ZrO₂ + 6.25 at.% Er (cation basis), orthorhombic Pbca, antipolar, with 1.56% of O sites empty to balance the dopant charge, polar-phase (001) in-plane lattice, ε∥ = -2%, this phase in its lowest-energy epitaxial orientation, single quasirandom Zr₃₀Er₂O₆₃ supercell by r2SCAN+rVV10 => effective coordination of Er atoms 6.4, mean bond distance of Er to its bonded neighbours 2.249 Å, effective coordination of Zr atoms 6.7, mean bond distance of Zr to its bonded neighbours 2.146 Å, effective coordination of O atoms 3.4, mean bond distance of O to its bonded neighbours 2.149 Å